DFT results

At the PBE+D3(BJ) level, Mo2S7SeSn2 (Pm) shows a volume per atom of 20 Å³/atom.
According to LDA, NbMo (Cmmm) has a volume per atom of 16 Å³/atom.